formula & space group & system & method & remark & result \\
\hline
ordered In$_{0.5}$Al$_{0.5}$Sb$_{0.5}$As$_{0.5}$ & P3m1, no. 156 & - & DFT-r2SCAN & - & volume per atom 28.9 Å3/atom \\
ordered AlP$_{0.75}$As$_{0.25}$ & Amm2, no. 38 & in the Al$_4$P$_3$Sb lattice & WC & - & m$_h$* (harmonic average over directions) 0.270 m_e \\
SnPbGe2 & P-4m2 & -0.5% biaxial strain in the (110) plane & PW91 & - & volume per atom 32.0 Å3/atom \\
GeSi2C2Sn & P3m1 & - & DFT (LDA) & - & density of states within about 0.4 eV of the Fermi energy 0.255 states/eV per atom \\
InSc$_2$N$_3$ & C2/m, no. 12 & - & DFT-PBEsol & - & volume per atom 11.7 Å3/atom \\
PtSi$_5$C$_5$Sn & P3m1, no. 156 & uniaxial strain ∥ [1$\bar{1}$00]: +0.8% & DFT-PBEsol & - & cell parameter a 3.181 Å; unit cell dimension c 17.01 Å; density 5.758 g/cm3; mean nearest-neighbor separation 1.933 Å; shortest center-to-vertex distance in the C coordination polyhedron 1.841 Å; distance from C to its farthest first-shell neighbor 2.170 Å \\
YSc5GaN7 & Cm & +2.4% biaxial strain in the (001) plane & DFT-PBEsol & - & cell parameter a 10.80 Å; b 3.255 Å; unit cell dimension c 9.471 Å; density 4.831 g/cm3; mean nearest-neighbor separation 2.200 Å; shortest center-to-vertex distance in the Ga coordination polyhedron 2.103 Å \\
TaS$_2$ (tantalum disulfide) & - & sheet, biaxial strain ε$_∥$ = +0.8% & PET-MAD-S 1.6 (machine-learned potential) & - & wavenumber of the lowest-lying optical phonon at the Brillouin zone centre (negative if imaginary) 214.6 cm-1 \\
Ta6NbC7 & R-3m & at 9 GPa & DFT-PBEsol & - & density of states within about 0.4 eV of the Fermi energy 0.304 states/eV per atom \\
Ba2Sc2CAs2 & P-6m2 & - & DFT-PBE & doubtful & density of states within about 0.2 eV of the Fermi energy 0.446 states/eV per atom \\
alpha-quartz SiO2 & P3221 & -0.5% biaxial strain in the (0001) plane & DFT-PBEsol & - & total energy per atom referenced to zero strain 0.226 meV/atom; average in-plane stress (tensile positive) -0.425 GPa \\
TaHfSi$_2$ & Cmmm, no. 65 & - & PET-OMAD-S (machine-learned potential) & without LO-TO splitting & maximum zone-center phonon frequency (no LO-TO splitting) 367 cm-1 \\